First-principles data

crystal  space group  functional  remark  bulk over shear modulus  longitudinal sound speed [km/s]  transverse sound speed [km/s]  mean sound speed [km/s]  Debye temperature [K]  minimum lattice thermal conductivity [W/(m K)]
monoclinic Sb3Se4  C2/m  r2SCAN+rVV10  metallic, and in good metals electrons carry most of the heat  4.01  2.95  1.28  1.44  140  0.32